Computed values

Formula & System & Theory & Remark & Result \\
\hline
polar orthorhombic (Pca21) ZrO2 with Lu on 18.8% of the cation sites and compensating vacancies on 4.69% of the O sites & stress-free, one quasi-random Zr26Lu6O61 cell, single domain, axis 1 the long one and 3 along the polarization as counted from fluorite & LDA & not checked against measurements; the polar phase is strongly distorted; functionals disagree widely & piezoelectric stress coefficient e$_{33}$ -0.16 C/m² \\
w-AlN:Lu with Lu at 33.3% of cation sites & (0001) layer biaxially strained by -2%, one quasi-random Al$_{32}$Lu$_{16}$N$_{48}$ structure, one polar domain & LDA & not checked against measurements & piezoelectric stress coefficient e$_{33}$ 1.71 C/m²; piezoelectric stress coefficient e$_{31}$ -0.76 C/m²; piezoelectric stress coefficient e$_{15}$ -0.49 C/m²; e31,f piezoelectric coefficient of a substrate-clamped film -1.66 C/m² \\
wurtzite ZnO with Mg on 25% of the cation sites & stress-free, one quasi-random Zn36Mg12O48 cell, single domain & r2SCAN+rVV10 & not checked against measurements & piezoelectric stress coefficient e$_{33}$ 1.41 C/m²; piezoelectric stress coefficient e$_{31}$ -0.66 C/m²; piezoelectric stress coefficient e$_{15}$ -0.50 C/m²; e31,f piezoelectric coefficient of a substrate-clamped film -1.43 C/m² \\
polar o-HfO$_{2}$ with 12.5% of the cations replaced by Cr and 3.12% of the O sites left vacant as compensation & σ = 0, Hf$_{28}$Cr$_{4}$O$_{62}$ SQS (one configuration), monodomain, direction 1 = longest axis, direction 3 = +P defined from the fluorite structure & PBEsol & not checked against measurements & piezoelectric stress coefficient e$_{33}$ -1.05 C/m²; piezoelectric stress coefficient e$_{31}$ -1.12 C/m²; piezoelectric stress coefficient e$_{32}$ -1.14 C/m²; piezoelectric stress coefficient e$_{15}$ -0.16 C/m²; piezoelectric stress coefficient e$_{24}$ 0.53 C/m² \\
polar orthorhombic ZrO$_{2}$ (space group Pca2_1) with 3.12% of the cations replaced by Sr and 6.25% by Ta & σ = 0, Zr$_{29}$Ta$_{2}$SrO$_{64}$ SQS (one configuration), monodomain, direction 1 = longest axis, direction 3 = +P defined from the fluorite structure & r2SCAN & not checked against measurements & piezoelectric stress coefficient e$_{33}$ -1.51 C/m²; piezoelectric stress coefficient e$_{31}$ -2.17 C/m²; piezoelectric stress coefficient e$_{32}$ -1.89 C/m²; piezoelectric stress coefficient e$_{15}$ -0.30 C/m²; piezoelectric stress coefficient e$_{24}$ 0.79 C/m² \\
polar o-Hf$_{0.5}$Zr$_{0.5}$O$_{2}$ with 6.25% of the cations replaced by La and 1.56% of the O sites left vacant as compensation & Hf$_{15}$Zr$_{15}$La$_{2}$O$_{63}$ SQS (one configuration), (111) film, in-plane strain +3% biaxial, single domain, long axis labelled 1, polarization axis labelled 3 with its sense taken from the fluorite parent & LDA & not checked against measurements & piezoelectric stress coefficient e$_{33}$ -2.06 C/m²; piezoelectric stress coefficient e$_{31}$ -3.14 C/m²; piezoelectric stress coefficient e$_{32}$ -3.00 C/m²; piezoelectric stress coefficient e$_{15}$ -0.32 C/m²; piezoelectric stress coefficient e$_{24}$ 0.80 C/m² \\
w-AlN:Gd with Gd at 33.3% of cation sites & (0001) layer biaxially strained by 0%, one quasi-random Al$_{32}$Gd$_{16}$N$_{48}$ structure, one polar domain & LDA & not checked against measurements & piezoelectric stress coefficient e$_{33}$ 2.01 C/m²; piezoelectric stress coefficient e$_{31}$ -0.81 C/m²; piezoelectric stress coefficient e$_{15}$ -0.47 C/m²; e31,f piezoelectric coefficient of a substrate-clamped film -1.89 C/m² \\
(Zn, Si)-codoped w-AlN with Zn on 8.33% and Si on 8.33% of cation sites & (0001) layer biaxially strained by +1%, one quasi-random Al$_{40}$Zn$_{4}$Si$_{4}$N$_{48}$ structure, one polar domain & r2SCAN & not checked against measurements & piezoelectric stress coefficient e$_{33}$ 1.53 C/m²; piezoelectric stress coefficient e$_{31}$ -0.48 C/m²; piezoelectric stress coefficient e$_{15}$ -0.23 C/m²; e31,f piezoelectric coefficient of a substrate-clamped film -0.93 C/m² \\
Hf-substituted wurtzite AlN (cation-site fraction 6.25%) with compensating cation vacancies (cation-site fraction 2.08%) & fully relaxed, single Al$_{44}$Hf$_{3}$N$_{48}$ SQS, single domain & r2SCAN+rVV10 & not checked against measurements & piezoelectric stress coefficient e$_{33}$ 1.71 C/m²; piezoelectric stress coefficient e$_{31}$ -0.57 C/m²; piezoelectric stress coefficient e$_{15}$ -0.32 C/m²; e31,f piezoelectric coefficient of a substrate-clamped film -1.15 C/m² \\
O-deficient orthorhombic Pca2_1 Hf$_{0.75}$Zr$_{0.25}$O$_{2}$ with uncompensated vacancies on 1.56% of the O sites & σ = 0, Hf$_{24}$Zr$_{8}$O$_{63}$ SQS (one configuration), monodomain, direction 1 = longest axis, direction 3 = +P defined from the fluorite structure & r2SCAN & not checked against measurements & piezoelectric stress coefficient e$_{33}$ -1.47 C/m²; piezoelectric stress coefficient e$_{31}$ -1.75 C/m²; piezoelectric stress coefficient e$_{32}$ -1.53 C/m²; piezoelectric stress coefficient e$_{15}$ -0.27 C/m²; piezoelectric stress coefficient e$_{24}$ 0.65 C/m² \\
(Ca, Sn)-codoped w-GaN with Ca on 16.7% and Sn on 16.7% of cation sites & fully relaxed, single Ga$_{32}$Ca$_{8}$Sn$_{8}$N$_{48}$ SQS, single domain & PBEsol & not checked against measurements; the gap is narrow, which makes responses unsure & piezoelectric stress coefficient e$_{33}$ 1.09 C/m²; piezoelectric stress coefficient e$_{31}$ -0.49 C/m²; piezoelectric stress coefficient e$_{15}$ -0.34 C/m²; e31,f piezoelectric coefficient of a substrate-clamped film -0.91 C/m² \\
polar o-HfO$_{2}$ with 12.5% of the cations replaced by Lu and 3.12% of the O sites left vacant as compensation & σ = 0, Hf$_{28}$Lu$_{4}$O$_{62}$ SQS (one configuration), monodomain, direction 1 = longest axis, direction 3 = +P defined from the fluorite structure & HSE06 & not checked against measurements & piezoelectric stress coefficient e$_{33}$ -0.52 C/m²; piezoelectric stress coefficient e$_{31}$ -0.36 C/m²; piezoelectric stress coefficient e$_{32}$ -0.92 C/m²; piezoelectric stress coefficient e$_{15}$ 0.12 C/m²; piezoelectric stress coefficient e$_{24}$ 0.59 C/m² \\
w-AlN:Dy with Dy at 16.7% of cation sites & fully relaxed, single Al$_{40}$Dy$_{8}$N$_{48}$ SQS, single domain & HSE06 & not checked against measurements & piezoelectric stress coefficient e$_{33}$ 1.72 C/m²; piezoelectric stress coefficient e$_{31}$ -0.71 C/m²; piezoelectric stress coefficient e$_{15}$ -0.37 C/m²; e31,f piezoelectric coefficient of a substrate-clamped film -1.40 C/m² \\
polar o-ZrO$_{2}$ with 3.12% of the cations replaced by Pb and 1.56% of the O sites left vacant as compensation & σ = 0, Zr$_{31}$PbO$_{63}$ SQS (one configuration), monodomain, direction 1 = longest axis, direction 3 = +P defined from the fluorite structure & HSE06 & not checked against measurements & piezoelectric stress coefficient e$_{33}$ -1.27 C/m²; piezoelectric stress coefficient e$_{31}$ -1.99 C/m²; piezoelectric stress coefficient e$_{32}$ -1.89 C/m²; piezoelectric stress coefficient e$_{15}$ -0.33 C/m²; piezoelectric stress coefficient e$_{24}$ 0.62 C/m² \\
w-AlN:B with B at 8.33% of cation sites & (0001) layer biaxially strained by +3%, one quasi-random Al$_{44}$B$_{4}$N$_{48}$ structure, one polar domain & r2SCAN+rVV10 & not checked against measurements & piezoelectric stress coefficient e$_{33}$ 2.15 C/m²; piezoelectric stress coefficient e$_{31}$ -0.38 C/m²; piezoelectric stress coefficient e$_{15}$ 0.04 C/m²; e31,f piezoelectric coefficient of a substrate-clamped film -1.15 C/m² \\
polar o-HfO$_{2}$ with 12.5% of the cations replaced by Sm and 3.12% of the O sites left vacant as compensation & σ = 0, Hf$_{28}$Sm$_{4}$O$_{62}$ SQS (one configuration), monodomain, direction 1 = longest axis, direction 3 = +P defined from the fluorite structure & LDA & not checked against measurements & piezoelectric stress coefficient e$_{33}$ -0.97 C/m²; piezoelectric stress coefficient e$_{31}$ -0.01 C/m²; piezoelectric stress coefficient e$_{32}$ -1.01 C/m²; piezoelectric stress coefficient e$_{15}$ 0.31 C/m²; piezoelectric stress coefficient e$_{24}$ 0.78 C/m² \\
polar o-Hf$_{0.5}$Zr$_{0.5}$O$_{2}$ with 3.12% of the cations replaced by Be and 1.56% of the O sites left vacant as compensation & Zr$_{16}$Hf$_{15}$BeO$_{63}$ SQS (one configuration), (111) film, in-plane strain 0% biaxial, single domain, long axis labelled 1, polarization axis labelled 3 with its sense taken from the fluorite parent & r2SCAN+rVV10 & not checked against measurements & piezoelectric stress coefficient e$_{33}$ -1.40 C/m²; piezoelectric stress coefficient e$_{31}$ -1.39 C/m²; piezoelectric stress coefficient e$_{32}$ -1.53 C/m²; piezoelectric stress coefficient e$_{15}$ -0.20 C/m²; piezoelectric stress coefficient e$_{24}$ 0.67 C/m² \\
Hf$_{0.5}$Zr$_{0.5}$O$_{2}$ in the polar orthorhombic Pca2_1 structure doped with Si at 6.25% of cation sites and containing uncompensated O vacancies at 1.56% of O sites & σ = 0, Hf$_{15}$Zr$_{15}$Si$_{2}$O$_{63}$ SQS (one configuration), monodomain, direction 1 = longest axis, direction 3 = +P defined from the fluorite structure & r2SCAN+rVV10 & not checked against measurements & piezoelectric stress coefficient e$_{33}$ -1.51 C/m²; piezoelectric stress coefficient e$_{31}$ -1.61 C/m²; piezoelectric stress coefficient e$_{32}$ -1.32 C/m²; piezoelectric stress coefficient e$_{15}$ -0.30 C/m²; piezoelectric stress coefficient e$_{24}$ 0.72 C/m² \\
polar orthorhombic ZrO$_{2}$ whose cation sites are 6.25% La and 3.12% Ti, with 1.56% of the O sites vacant to compensate & σ = 0, Zr$_{29}$La$_{2}$TiO$_{63}$ SQS (one configuration), monodomain, direction 1 = longest axis, direction 3 = +P defined from the fluorite structure & PBEsol & not checked against measurements & piezoelectric stress coefficient e$_{33}$ -1.66 C/m²; piezoelectric stress coefficient e$_{31}$ -1.64 C/m²; piezoelectric stress coefficient e$_{32}$ -1.89 C/m²; piezoelectric stress coefficient e$_{15}$ -0.30 C/m²; piezoelectric stress coefficient e$_{24}$ 0.76 C/m² \\
polar o-Hf$_{0.75}$Zr$_{0.25}$O$_{2}$ with 12.5% of the cations replaced by Al and 3.12% of the O sites left vacant as compensation & σ = 0, Hf$_{21}$Zr$_{7}$Al$_{4}$O$_{62}$ SQS (one configuration), monodomain, direction 1 = longest axis, direction 3 = +P defined from the fluorite structure & LDA & not checked against measurements & piezoelectric stress coefficient e$_{33}$ -2.34 C/m²; piezoelectric stress coefficient e$_{31}$ -1.66 C/m²; piezoelectric stress coefficient e$_{32}$ -1.69 C/m²; piezoelectric stress coefficient e$_{15}$ -0.11 C/m²; piezoelectric stress coefficient e$_{24}$ 0.66 C/m² \\
polar orthorhombic (Pca21) HfO2 with Tb on 12.5% of the cation sites and compensating vacancies on 3.12% of the O sites & stress-free, one quasi-random Hf28Tb4O62 cell, single domain, axis 1 the long one and 3 along the polarization as counted from fluorite & r2SCAN & not checked against measurements & piezoelectric stress coefficient e$_{33}$ -0.74 C/m²; piezoelectric stress coefficient e$_{31}$ -0.68 C/m²; piezoelectric stress coefficient e$_{32}$ -1.08 C/m²; piezoelectric stress coefficient e$_{15}$ 0.07 C/m²; piezoelectric stress coefficient e$_{24}$ 0.63 C/m² \\
ZnO in the wurtzite structure & (0001) film strained biaxially by 0%, no domain walls & r2SCAN+rVV10 & not checked against measurements & piezoelectric stress coefficient e$_{33}$ 1.33 C/m²; piezoelectric stress coefficient e$_{31}$ -0.67 C/m²; piezoelectric stress coefficient e$_{15}$ -0.53 C/m²; e31,f piezoelectric coefficient of a substrate-clamped film -1.38 C/m² \\
polar orthorhombic ZrO$_{2}$ whose cation sites are 6.25% Al and 6.25% Ga, with 3.12% of the O sites vacant to compensate & σ = 0, Zr$_{28}$Al$_{2}$Ga$_{2}$O$_{62}$ SQS (one configuration), monodomain, direction 1 = longest axis, direction 3 = +P defined from the fluorite structure & r2SCAN+rVV10 & not checked against measurements; the polar phase is strongly distorted & piezoelectric stress coefficient e$_{33}$ -1.23 C/m²; piezoelectric stress coefficient e$_{31}$ -0.67 C/m²; piezoelectric stress coefficient e$_{32}$ -1.45 C/m²; piezoelectric stress coefficient e$_{15}$ -0.10 C/m²; piezoelectric stress coefficient e$_{24}$ 0.79 C/m² \\
polar orthorhombic (Pca21) ZrO2 with Lu on 6.25% of the cation sites and Ta on 6.25% of the cation sites & stress-free, one quasi-random Zr28Lu2Ta2O64 cell, single domain, axis 1 the long one and 3 along the polarization as counted from fluorite & r2SCAN+rVV10 & not checked against measurements & piezoelectric stress coefficient e$_{33}$ -1.63 C/m²; piezoelectric stress coefficient e$_{31}$ -1.74 C/m²; piezoelectric stress coefficient e$_{32}$ -1.83 C/m²; piezoelectric stress coefficient e$_{15}$ -0.25 C/m²; piezoelectric stress coefficient e$_{24}$ 0.75 C/m² \\